First-principles data

compound; space group; theory; lowest ω_opt(Γ) (< 0 if imaginary) [cm^-1]
GaIn3AlN5; R3m; SevenNet-0 (machine-learned potential); 55.69